Simulation summary

Compound, Space group, Case, Theory, Remark, Result, expt.
Ba2ZrTiO6, "Fm-3m, cubic", "Sc substituting for Zr, 1 of 4 replaced", N12, doubtful, total spin moment per cell 0.325 μ_B; max. atomic spin moment ms 0.029 μ_B, -
Ca4SnP, P4/mmm, "(101) surface, 8.2 Å film", LDA, doubtful: it includes the strain energy of another functional's geometry, surface energy per unit area 0.59 J m⁻², -
Bi8TeSe3S2, "Pm, monoclinic", -, rev-vdW-DF2, -, volume per atom 30.5 Å^3/atom, -
6H-zinc sulfide, "P63mc, hexagonal", "Rh substituting for Zn (site 2 of 3), 1 of 18 replaced", TASK, -, total spin moment per cell 2.929 μ_B; max. atomic spin moment ms 1.856 μ_B, -
Ga2GeO5, "Pnnm, orthorhombic", "Se substituting for O (site 2 of 4), 1 of 20 replaced", r2SCAN+rVV10, -, ΔE_sub 3.93 eV, -
NbW2MoCo8, "P-4m2, tetragonal", -, r2SCAN, -, DOS within ~0.4 eV of EF 1.038 states/eV per atom; spin polarisation near the Fermi level -23.18 %; max. atomic spin moment ms 1.886 μ_B, -
In10Sn4Bi, I4/m, "Ag substituting for In (8-fold site), 1 in 20", HSE06, -, ΔE_sub -0.04 eV, -
In2GaP2As, "P-3m1, trigonal", -, PBEsol, -, DOS within ~0.4 eV of EF 0.458 states/eV per atom, -
YB2C, "Pbam, orthorhombic", "N substituting for B (next to 1 B and 2 C), 1 of 16 replaced", BEEF-vdW, -, DOS within ~0.4 eV of EF 0.221 states/eV per atom, -
titanium disulfide (TiS2), -, "Ta substituting for Ti in a sheet, dopant: Ta, 25%", r2SCAN, -, DOS within ~0.4 eV of EF 0.410 states/eV per atom, -
GeSbTe3, -, "Se substituting for Sb in a sheet, 1 of 8 replaced", PBEsol, -, DOS within ~0.4 eV of EF 0.424 states/eV per atom, -
NaAg2Cl3, "I4/mmm, tetragonal", "(0 0 1)-oriented surface, d_slab = 16.4 Å", PBEsol, -, surface energy per unit area 0.20 J m⁻², -
tetragonal spinel GeCu2O4, -, "Co substituting for Cu, 1 of 8 replaced", r2SCAN+rVV10, not the ground state, total spin moment per cell 10 μ_B; max. atomic spin moment ms 2.615 μ_B, -
HfSnS2Te2, "P3m1, trigonal", "Cl substituting for Te (site 4 of 4), 1 of 12 replaced", LDA, doubtful: it includes the strain energy of another functional's geometry, ΔE_sub -1.71 eV, -
tin selenide (SnSe), "I4/m, tetragonal", "(1 1 0)-oriented surface, d_slab = 12.1 Å", mBEEF, doubtful: it includes the strain energy of another functional's geometry, surface energy per unit area 0.06 J m⁻², -
HfZr2CrN4, "I-4m2, tetragonal", "neutral Zr antisite on the Hf site, relative to the pure elements, supercell of 32 atoms", PBEsol, -, ΔEf 0.00 eV, -
Ti4O5, "I4/m, tetragonal", "Br substituting for O (4-fold site), 1 of 20 replaced", vdW-DF3-opt2, -, DOS within ~0.4 eV of EF 0.431 states/eV per atom, -
low-pressure magnesium boron nitride, -, -, HSE06, -, computed largest energy gap near the Fermi level 2.558 eV; computed gap between the highest occupied and lowest unoccupied levels 2.558 eV, -
monoclinic ferric arsenate, -, "Ti substituting for Fe, 1 of 8 replaced", r2SCAN, not the ground state, total spin moment per cell 34 μ_B; max. atomic spin moment ms 3.953 μ_B, -
BaLaCuS3, Cmcm, -, GW (G0W0 from r2SCAN), -, onset of the high-absorption region (α ≥ 10/μm) 3.495 eV; reflectance R at λ = 589 nm 20.02 %; RI at 589 nm 2.619; k (589 nm) 0.001; RI at 193 nm 2.540; k (193 nm) 1.538, -
MgBeZn2O4, "I-42m, tetragonal", "(1 0 0)-oriented surface, d_slab = 8.8 Å", r2SCAN, -, EA 5.20 eV, -
BaAg2VS4, "I222, orthorhombic", -, PBEsol, -, unit-cell parameter a 6.445 Å; cell length b 7.007 Å; c-axis lattice parameter 7.962 Å; crystal density 4.916 g/cc; average nearest-neighbor distance 2.398 Å; mean nearest-neighbour (NN) distance of sulfur for a coordination number of 3 2.468 Å, -
Na2LiCoH6, Fm-3m, "(110) surface, 4.9 Å film", HSE06, -, slab thickness d between the centres of the outermost atoms 4.373 Å; minimum interatomic distance 1.504 Å, -
silicon mononitride (SiN), "Pnnm, orthorhombic", -, HSE06+BSE, -, real part of the complex refractive index at 589 nm with excitonic effects 2.379, "SiN (phase not stated): refractive index = 2.2 (at 1550 nm, LPCVD film, nominal composition)"
SrSc2In3, P4/mmm, "(101) surface, 13.8 Å film", PBEsol, -, work function Φ 3.43 eV, -
Sn4BiTe5, "R-3m, rhombohedral", "neutral Bi antisite on the Te site (site 1 of 3), supercell size: 30 atoms", HSE06, -, DOS within ~0.4 eV of EF 0.358 states/eV per atom, -
TiNiAl2, "P3m1, trigonal", -, PET-OMat-S (machine-learned potential), -, "c44 58.62 GPa; Poisson's ratio from the Hill-averaged bulk and shear moduli 0.304; longitudinal wave velocity of the polycrystalline aggregate 6.275 km s⁻¹; speed of sound (shear waves, polycrystal) 3.328 km s⁻¹; elastic Debye temperature θD 452.4 K", -
Mg2CdZnO4, "Pm, monoclinic", "neutral Mg vacancy (site 1 of 4), supercell size: 32 atoms", PBEsol, -, total spin moment per cell 1.983 μ_B; max. atomic spin moment ms 0.438 μ_B, -
Hf2MoPtSi2, "Pmc21, orthorhombic", "Ge substituting for Si (site 1 of 2), 1 of 8 replaced", HSE06, -, ΔE_sub 0.28 eV, -
CmPt2, Fd-3m, -, WC, -, DOS within ~0.4 eV of EF 0.612 states/eV per atom; spin polarisation near the Fermi level -14.10 %; max. atomic spin moment ms 6.657 μ_B, -
Mo2Ir3Co3, "P-6m2, hexagonal", "Mn substituting for Mo (site 1 of 2), 1 of 6 replaced", LDA, -, DOS within ~0.4 eV of EF 1.005 states/eV per atom; spin polarisation near the Fermi level 11.88 %; total spin moment per cell 5.392 μ_B; max. atomic spin moment ms 2.239 μ_B, -
bismuth phosphate (BiPO4), "Cmcm, orthorhombic", "(1 0 0)-oriented surface, d_slab = 10.5 Å", HSEsol, -, VBM depth below vacuum 8.32 eV, -